[r²SCAN] Fe9CoPt2 (P2/m), neutral Fe vacancy (site 6 of 6), 24-atom cell: largest shift of a host atom = 0.078 Å
[GGA-PBEsol] ordered Sn0.25Ge0.625Si0.125 (P3m1), neutral hydrogen interstitial (H_i), supercell of 32 atoms: largest shift of a host atom = 0.471 Å
[rev-vdW-DF2] TiMoTe4 (P-6m2), neutral oxygen interstitial (O_i), supercell of 24 atoms: largest shift of a host atom = 0.165 Å
[GGA-PBE] Fe2AlB2 MAB phase, neutral aluminum monovacancy (VAl), supercell of 25 atoms: largest shift of a host atom = 0.071 Å
[GGA-PBEsol] rutile CrO2 (P4_2/mnm), neutral oxygen self-interstitial (O_i), supercell of 24 atoms: largest shift of a host atom = 0.522 Å
[r²SCAN] WB (C2/c), neutral boron monovacancy (VB), supercell of 32 atoms: largest shift of a host atom = 0.038 Å
[GGA-PBEsol] TiMoPd2Si4 (P4/mmm), neutral H interstitial, 32-atom cell: largest shift of a host atom = 0.307 Å
[GGA-PBEsol] hcp Ag (P6_3/mmc), neutral silver self-interstitial (Ag_i), supercell of 36 atoms: largest shift of a host atom = 1.445 Å
[GGA-PBEsol] ScAlN2 (R-3m), neutral H interstitial, 28-atom cell: largest shift of a host atom = 0.131 Å
[GGA-PBEsol] Zn3InAlO6 (R3m), neutral oxygen self-interstitial (O_i), supercell of 33 atoms: largest shift of a host atom = 0.693 Å
[PBE+D3(BJ)] ordered W0.25Mo0.75Se2 (Pmm2), neutral tungsten self-interstitial (W_i), supercell of 24 atoms: largest shift of a host atom = 1.043 Å
[GGA-PBEsol] WCr3O8 (Cmmm), neutral Li interstitial, 24-atom cell: largest shift of a host atom = 0.143 Å